{"formula": "Ge1 Hf4 Si3", "sg": "Pm, #6", "xc": "DFT-r2SCAN", "D(E) averaged from about 0.4 eV below to about 0.4 eV above EF [states/eV per atom]": 0.249, "highest Γ-point phonon frequency of the simulation cell [cm⁻¹]": 406.7, "energy relative to the composition-weighted average of HfGe and HfSi in their Pnma forms [meV per atom]": 4.942}
{"formula": "Cs1 Li1 S1", "sg": "P6̄m2, #187", "xc": "DFT-PBEsol", "bulk modulus [GPa]": 26}
{"formula": "Ti2 W3", "sg": "R3̄m, #166", "case": "(0001) biaxial strain, ε = +2%", "xc": "MACE-MPA-0 (machine-learned potential)", "lowest zone-centre optic mode frequency (negative when imaginary) [cm⁻¹]": 134.2}
{"formula": "Ag1 In1 Pd1 Pt1", "sg": "I4/mmm, #139", "xc": "DFT (LDA)", "D(E) averaged from about 0.2 eV below to about 0.2 eV above EF [states/eV per atom]": 0.317}
{"formula": "Ag2In", "sg": "C2/c", "xc": "DFT-HSE06", "mean atomic volume [Å3/atom]": 19.2}
{"formula": "Pb1 S4 Sn1", "sg": "P3m1, #156", "case": "m/n superlattice, m = 1, n = 1", "xc": "revPBE0", "computed band gap [eV]": 1.94}
{"formula": "K4OBrI", "sg": "I4mm", "xc": "DFT-PBEsol", "lowest zone-centre optic mode frequency (negative when imaginary) [cm⁻¹]": 40.88}
{"formula": "TaNi2Al", "sg": "Fm-3m", "xc": "r2SCAN+rVV10", "D(E) averaged from about 0.2 eV below to about 0.2 eV above EF [states/eV per atom]": 0.540, "⟨vF⟩ [10⁵ m/s]": 3.899}
{"formula": "ScInN2", "sg": "R3m", "case": "-1.5% biaxial strain in the (0001) plane", "xc": "DFT-r2SCAN", "E(ε) − E(0) [meV per atom]": 6.381, "mean in-plane stress σ∥ (positive = tensile) [GPa]": -4.380}
{"formula": "Ge1 Si1", "sg": "Iba2, #45", "xc": "vdW-DF3-opt1", "D(E) averaged from about 0.4 eV below to about 0.4 eV above EF [states/eV per atom]": 0.181}
{"formula": "Rh1 S2 Te1", "sg": "C2/m, #12", "case": "(001) biaxial strain, ε = +2.4%", "xc": "DFT-HSE06", "remark": "without LO-TO splitting", "top zone-centre optical mode [cm⁻¹]": 364}
{"formula": "GaAlSb2", "sg": "R3m", "xc": "LAK", "mean atomic volume [Å3/atom]": 31.1}